| Crystal | Space group | Case | Theory | Remark | Result |
|---|---|---|---|---|---|
| Pd<sub>3</sub>ZnIn<sub>2</sub> | P4/mmm | - | HSE06 | - | N(E) within ~0.2 eV of E<sub>F</sub> 0.285 states/eV per atom |
| TaNb<sub>2</sub>W<sub>2</sub>Mo | Amm2 | (010)-oriented surface, 4.5 Å thick | PBEsol | - | N(E) within ~0.2 eV of E<sub>F</sub> 1.206 states/eV per atom |
| Au<sub>6</sub>CuAl<sub>2</sub> | Fmmm | (010)-oriented surface, 11.2 Å thick | HSE06 | - | N(E) within ~0.2 eV of E<sub>F</sub> 0.246 states/eV per atom |
| RuPdGa2 | Fm-3m | (110) surface, 6.4 Å film | BEEF-vdW | doubtful | N(E) within ~0.2 eV of E<sub>F</sub> 0.571 states/eV per atom |
| Mg3Ga | Pm-3m | (111) surface, 5.0 Å film | HSE06 | doubtful | N(E) within ~0.2 eV of E<sub>F</sub> 0.347 states/eV per atom |
| ScIrAl<sub>2</sub> | - | (001)-cut slab, ca. 14 Å thick, in the ordered crystal's own setting, outermost Al sites occupied by Ga | r²SCAN | - | N(E) within ~0.2 eV of E<sub>F</sub> 0.508 states/eV per atom |
| HfAuIn | P-6m2 | (11-20)-oriented surface, 9.3 Å thick | HSE06 | doubtful | N(E) within ~0.2 eV of E<sub>F</sub> 0.451 states/eV per atom |
| Zr<sub>2</sub>RhAu<sub>6</sub> | C2/m | (001)-oriented surface, 18.7 Å thick | HSE06 | - | N(E) within ~0.2 eV of E<sub>F</sub> 0.345 states/eV per atom |
| VMo<sub>2</sub> | C2/m | - | r²SCAN | - | N(E) within ~0.2 eV of E<sub>F</sub> 0.528 states/eV per atom |
| HfCu<sub>2</sub> | I4/mmm | (110)-oriented surface, 4.6 Å thick | LDA | - | N(E) within ~0.2 eV of E<sub>F</sub> 0.526 states/eV per atom |
| RuPt | P4/mmm | - | r2SCAN-L | - | N(E) within ~0.2 eV of E<sub>F</sub> 1.465 states/eV per atom; avg. Fermi velocity v<sub>F</sub> 4.467 10⁵ m/s |
| NbMnCoGa | F-43m | - | PBEsol | - | N(E) within ~0.2 eV of E<sub>F</sub> 0.271 states/eV per atom; avg. Fermi velocity v<sub>F</sub> 1.716 10⁵ m/s; G<sub>H</sub> 106.2 GPa; Young's modulus E in the Hill approximation 275.4 GPa; c<sub>11</sub> 352.3 GPa; c<sub>12</sub> 162.6 GPa |
| Ba<sub>2</sub>CuN<sub>2</sub> | I4/mmm | (100)-oriented surface, 4.0 Å thick | PBEsol | - | N(E) within ~0.2 eV of E<sub>F</sub> 1.146 states/eV per atom |
| TaMoN | R3m | (11-20) surface, 5.9 Å film | r²SCAN | - | N(E) within ~0.2 eV of E<sub>F</sub> 0.568 states/eV per atom |
| PdPtSb<sub>2</sub> | P-3m1 | (10-10)-oriented surface, 7.1 Å thick | LDA | - | N(E) within ~0.2 eV of E<sub>F</sub> 0.697 states/eV per atom |
| FeCo<sub>4</sub>Ge | C2/m | - | r²SCAN | - | N(E) within ~0.2 eV of E<sub>F</sub> 0.822 states/eV per atom; spin polarization ratio near the Fermi energy -63.92 %; max. atomic spin moment m<sub>s</sub> 2.718 μB |
| SrRhZn | Pnma | (010)-oriented surface, 9.0 Å thick | r²SCAN | - | N(E) within ~0.2 eV of E<sub>F</sub> 0.402 states/eV per atom |
| SrAu2AgGe | Imm2 | (100) surface, 8.8 Å film | PBEsol | - | N(E) within ~0.2 eV of E<sub>F</sub> 0.388 states/eV per atom |
| TiNbMo4Ru2 | R-3m | (11-20) surface, 11.0 Å film | r2SCAN+D3(BJ)-ATM | - | N(E) within ~0.2 eV of E<sub>F</sub> 0.980 states/eV per atom |
| Cu<sub>5</sub>Al<sub>2</sub>Si | I4/mmm | - | r2SCAN+D4 | - | N(E) within ~0.2 eV of E<sub>F</sub> 0.269 states/eV per atom |
| ordered Ta<sub>1.5</sub>Nb<sub>1.5</sub>Pt | R32 | (10-10)-oriented surface, 8.4 Å thick | r²SCAN | - | N(E) within ~0.2 eV of E<sub>F</sub> 0.990 states/eV per atom |
| MgLa<sub>2</sub>Co<sub>2</sub> | P4/mbm | - | OFR2 | - | N(E) within ~0.2 eV of E<sub>F</sub> 1.066 states/eV per atom |
| hcp Ag | - | (10-11)-oriented surface, 6.6 Å thick | BLYP | - | N(E) within ~0.2 eV of E<sub>F</sub> 0.295 states/eV per atom |
| MgPd<sub>2</sub>As | Pnma | (001)-oriented surface, 5.6 Å thick | r²SCAN | - | N(E) within ~0.2 eV of E<sub>F</sub> 0.538 states/eV per atom |
| HfIrSn | - | (110)-cut slab, ~9 Å thick | BEEF-vdW | - | N(E) within ~0.2 eV of E<sub>F</sub> 0.970 states/eV per atom |
| Au<sub>6</sub>Cu<sub>5</sub> | Immm | (001)-oriented surface, 5.9 Å thick | PBEsol | - | N(E) within ~0.2 eV of E<sub>F</sub> 0.296 states/eV per atom |
| CaYPt<sub>2</sub> | P4/mmm | (110)-oriented surface, 9.8 Å thick | r2SCAN+SOC | - | N(E) within ~0.2 eV of E<sub>F</sub> 0.477 states/eV per atom |
| CaMgAu<sub>2</sub> | P4/mmm | - | TM | - | N(E) within ~0.2 eV of E<sub>F</sub> 0.421 states/eV per atom; avg. Fermi velocity v<sub>F</sub> 7.731 10⁵ m/s |
| Bi<sub>2</sub>SbTe | R-3m | - | optB86b-vdW | - | N(E) within ~0.2 eV of E<sub>F</sub> 0.659 states/eV per atom; avg. Fermi velocity v<sub>F</sub> 9.924 10⁵ m/s |
| Zr<sub>2</sub>FePd | P4/mmm | - | v2-sregTM | - | N(E) within ~0.2 eV of E<sub>F</sub> 0.820 states/eV per atom; avg. Fermi velocity v<sub>F</sub> 4.249 10⁵ m/s; spin polarization ratio near the Fermi energy 7.74 %; max. atomic spin moment m<sub>s</sub> 1.457 μB |
| Ca<sub>4</sub>PtAu | - | (001)-cut slab, ca. 11 Å thick, in the ordered crystal's own setting, outermost Ca sites occupied by Cd | r²SCAN | - | N(E) within ~0.2 eV of E<sub>F</sub> 0.623 states/eV per atom |
| Co<sub>2</sub>AgAl | P3m1 | (11-20)-oriented surface, 6.7 Å thick | r²SCAN | - | N(E) within ~0.2 eV of E<sub>F</sub> 0.513 states/eV per atom; spin polarization ratio near the Fermi energy -45.26 %; max. atomic spin moment m<sub>s</sub> 2.143 μB |